{"compound": "Rh", "space_group": "Fm3̄m, cubic", "system": "in compression along [110], other stresses relaxed", "method": "r2SCAN", "[001] lateral strain at a longitudinal compressive strain of 0.8% [%]": 0.3, "[001] lateral strain at a longitudinal compressive strain of 2% [%]": 0.8, "[001] lateral strain at a longitudinal compressive strain of 4% [%]": 1.6, "[001] lateral strain at a longitudinal compressive strain of 6% [%]": 2.6, "[001] lateral strain at a longitudinal compressive strain of 8% [%]": 3.6, "[001] lateral strain at a longitudinal compressive strain of 10% [%]": 4.9}
{"compound": "ZrN (zirconium nitride)", "space_group": "Fm3̄m, cubic", "system": "under a constant hydrostatic pressure of 8 GPa, in tension along [100], other stresses relaxed, stress and strain counted from the hydrostatic state", "method": "r2SCAN", "remark": "past the first instability in r2SCAN", "transverse strain perpendicular to the loading direction and to [010] at 10% tensile strain [%]": -1.4, "transverse strain perpendicular to the loading direction and to [010] at 12.5% tensile strain [%]": -1.7, "transverse strain perpendicular to the loading direction and to [010] at 13.4% tensile strain [%]": -1.9, "transverse strain perpendicular to the loading direction and to [010] at 15% tensile strain [%]": -2.1, "transverse strain perpendicular to the loading direction and to [010] at 17.5% tensile strain [%]": -2.4}
{"compound": "Cu", "space_group": "Fm3̄m, cubic", "system": "periodically ordered alloy containing 1 Mn_Cu per 16 Cu lattice sites, neutral Cu15Mn cell of symmetry Im-3m, in tension along [110], other stresses relaxed", "method": "r2SCAN", "lateral strain ε_lat parallel to [001] at 1% axial extension [%]": -0.8, "lateral strain ε_lat parallel to [001] at 2.5% axial extension [%]": -2.1, "lateral strain ε_lat parallel to [001] at 5% axial extension [%]": -4.5, "lateral strain ε_lat parallel to [001] at 6.2% axial extension [%]": -5.8, "lateral strain ε_lat parallel to [001] at 6.9% axial extension [%]": -6.6, "lateral strain ε_lat parallel to [001] at 7.5% axial extension [%]": -7.3}
{"compound": "InP (indium phosphide)", "space_group": "F4̄3m, cubic", "system": "periodically ordered alloy containing 1 Te_P per 8 P lattice sites, neutral In8P7Te cell of symmetry F-43m, in tension along [111], other stresses relaxed", "method": "r2SCAN", "lateral strain ε_lat parallel to [11̄0] at 1% axial extension [%]": -0.3, "lateral strain ε_lat parallel to [11̄0] at 2.5% axial extension [%]": -0.7, "lateral strain ε_lat parallel to [11̄0] at 5% axial extension [%]": -1.3, "lateral strain ε_lat parallel to [11̄0] at 7.5% axial extension [%]": -1.9, "lateral strain ε_lat parallel to [11̄0] at 10% axial extension [%]": -2.3, "lateral strain ε_lat parallel to [11̄0] at 12.5% axial extension [%]": -2.6}
{"compound": "TiN", "space_group": "Fm-3m", "system": "ordered alloy with Mo on 1 of 8 Ti sites, neutral Ti7MoN8 cell of symmetry Fm-3m, in tension along [100], other stresses relaxed", "method": "r2SCAN", "transverse strain perpendicular to the loading direction and to [010] at 1% tensile strain [%]": -0.2, "transverse strain perpendicular to the loading direction and to [010] at 2.5% tensile strain [%]": -0.4, "transverse strain perpendicular to the loading direction and to [010] at 5% tensile strain [%]": -0.8, "transverse strain perpendicular to the loading direction and to [010] at 7.5% tensile strain [%]": -1.1, "transverse strain perpendicular to the loading direction and to [010] at 10% tensile strain [%]": -1.5, "transverse strain perpendicular to the loading direction and to [010] at 12.5% tensile strain [%]": -1.8}
{"compound": "NbN (niobium nitride)", "space_group": "Fm3̄m, cubic", "system": "under a constant hydrostatic tension of 2 GPa, in tension along [111], other stresses relaxed, stress and strain counted from the hydrostatic state", "method": "r2SCAN", "remark": "in r2SCAN the structure is unstable, or nearly so, even before it's strained", "lateral strain ε_lat parallel to [11̄0] at 45% axial extension [%]": -8.5, "lateral strain ε_lat parallel to [11̄0] at 47.5% axial extension [%]": -8.6, "lateral strain ε_lat parallel to [11̄0] at 50% axial extension [%]": -8.8, "lateral strain ε_lat parallel to [11̄0] at 52.5% axial extension [%]": -8.9, "lateral strain ε_lat parallel to [11̄0] at 55% axial extension [%]": -9.0, "lateral strain ε_lat parallel to [11̄0] at 57.5% axial extension [%]": -9.0}
{"compound": "BaZrO₃ (barium zirconium oxide)", "space_group": "Pm3̄m, cubic", "system": "cubic perovskite structure, in tension along [111], other stresses relaxed", "method": "r2SCAN", "remark": "past the first instability in r2SCAN", "transverse strain perpendicular to the loading direction and to [11̄0] at 7.5% tensile strain [%]": -1.9, "transverse strain perpendicular to the loading direction and to [11̄0] at 10% tensile strain [%]": -2.4, "transverse strain perpendicular to the loading direction and to [11̄0] at 12.5% tensile strain [%]": -2.9, "transverse strain perpendicular to the loading direction and to [11̄0] at 15% tensile strain [%]": -3.4, "transverse strain perpendicular to the loading direction and to [11̄0] at 17.5% tensile strain [%]": -3.9, "transverse strain perpendicular to the loading direction and to [11̄0] at 20% tensile strain [%]": -4.3}
{"compound": "Ge₃N₄", "space_group": "P6₃/m, hexagonal", "system": "β-Si3N4-type structure, in tension along [10-10], other stresses relaxed", "method": "r2SCAN", "transverse strain perpendicular to the loading direction and to [0001] at 15% tensile strain [%]": -6.7, "transverse strain perpendicular to the loading direction and to [0001] at 17.5% tensile strain [%]": -7.7, "transverse strain perpendicular to the loading direction and to [0001] at 20% tensile strain [%]": -8.7, "transverse strain perpendicular to the loading direction and to [0001] at 22.5% tensile strain [%]": -9.4}
{"compound": "RhSi (rhodium silicide)", "space_group": "P2₁3, cubic", "system": "B20 structure, in tension along [100], other stresses relaxed", "method": "r2SCAN", "transverse strain perpendicular to the loading direction and to [010] at 6.2% tensile strain [%]": -1.9, "transverse strain perpendicular to the loading direction and to [010] at 7.5% tensile strain [%]": -2.1}
{"compound": "Ru", "space_group": "Fm3̄m, cubic", "system": "under a constant hydrostatic tension of 2 GPa, in tension along [111], other stresses relaxed, stress and strain counted from the hydrostatic state", "method": "r2SCAN", "remark": "past the first instability in r2SCAN", "transverse strain perpendicular to the loading direction and to [11̄0] at 5% tensile strain [%]": -0.8, "transverse strain perpendicular to the loading direction and to [11̄0] at 7.5% tensile strain [%]": -1.1, "transverse strain perpendicular to the loading direction and to [11̄0] at 10% tensile strain [%]": -1.4, "transverse strain perpendicular to the loading direction and to [11̄0] at 12.5% tensile strain [%]": -1.7, "transverse strain perpendicular to the loading direction and to [11̄0] at 15% tensile strain [%]": -2.0, "transverse strain perpendicular to the loading direction and to [11̄0] at 17.5% tensile strain [%]": -2.3}
{"compound": "NbAl₃ intermetallic", "space_group": "I4/mmm, tetragonal", "system": "D022 structure, in tension along [111], other stresses relaxed", "method": "r2SCAN", "remark": "past the first instability in r2SCAN", "lateral strain ε_lat parallel to [11̄0] at 30% axial extension [%]": -1.8}
{"compound": "Al₃Sc intermetallic", "space_group": "Pm3̄m, cubic", "system": "L12 structure, under a constant hydrostatic pressure of 8 GPa, in tension along [100], other stresses relaxed, stress and strain counted from the hydrostatic state", "method": "r2SCAN", "remark": "past the first instability in r2SCAN", "lateral strain ε_lat parallel to [010] at 47.5% axial extension [%]": -5.5}
{"compound": "RuSi (ruthenium silicide)", "space_group": "Pm3̄m, cubic", "system": "under a constant hydrostatic tension of 2 GPa, in tension along [100], other stresses relaxed, stress and strain counted from the hydrostatic state", "method": "r2SCAN", "remark": "past the first instability in r2SCAN", "transverse strain perpendicular to the loading direction and to [010] at 8.8% tensile strain [%]": -1.9, "transverse strain perpendicular to the loading direction and to [010] at 10% tensile strain [%]": -2.3, "transverse strain perpendicular to the loading direction and to [010] at 10.9% tensile strain [%]": -2.6, "transverse strain perpendicular to the loading direction and to [010] at 12.5% tensile strain [%]": -3.2, "transverse strain perpendicular to the loading direction and to [010] at 15% tensile strain [%]": -4.2}
{"compound": "W", "space_group": "Im3̄m, cubic", "system": "periodically ordered alloy containing 1 Ga_W per 16 W lattice sites, neutral W15Ga cell of symmetry Pm-3m, in tension along [100], other stresses relaxed", "method": "r2SCAN", "lateral strain ε_lat parallel to [010] at 15% axial extension [%]": -4.8, "lateral strain ε_lat parallel to [010] at 17.5% axial extension [%]": -5.8}
{"compound": "MoS2", "space_group": "P63/mmc", "system": "2H polytype, in tension along [10-10], other stresses relaxed", "method": "r²SCAN+rVV10", "lateral strain ε_lat parallel to [1̄21̄0] at 1% axial extension [%]": -0.3, "lateral strain ε_lat parallel to [1̄21̄0] at 2.5% axial extension [%]": -0.6, "lateral strain ε_lat parallel to [1̄21̄0] at 5% axial extension [%]": -1.1, "lateral strain ε_lat parallel to [1̄21̄0] at 7.5% axial extension [%]": -1.6, "lateral strain ε_lat parallel to [1̄21̄0] at 10% axial extension [%]": -2.1, "lateral strain ε_lat parallel to [1̄21̄0] at 12.5% axial extension [%]": -2.6}
{"compound": "P", "space_group": "Cmce", "system": "black-phosphorus-type structure, axes a < c < b, in tension along [001], other stresses relaxed", "method": "r²SCAN+rVV10", "transverse strain perpendicular to the loading direction and to [100] at 15% tensile strain [%]": 0.3, "transverse strain perpendicular to the loading direction and to [100] at 17.5% tensile strain [%]": -0.1, "transverse strain perpendicular to the loading direction and to [100] at 20% tensile strain [%]": -0.7, "transverse strain perpendicular to the loading direction and to [100] at 22.5% tensile strain [%]": -1.7, "transverse strain perpendicular to the loading direction and to [100] at 25% tensile strain [%]": -2.9, "transverse strain perpendicular to the loading direction and to [100] at 27.5% tensile strain [%]": -5.1}